Calculated properties

S diffusion along the coincidence interface of Ir(111) with bcc Ta(110), matched at 6:5 surface cells, rotated by 19.5°, Ta strained by 0.8% and -1.3%
functional: DFT (PBEsol)
remark: the same calculation in r2SCAN missed its lab check; an idealized interface; metastable, as the host can rebuild around the defect
relative stability of the S_Ir–V_Ir pair (energy above the most stable S state there): 0.66 eV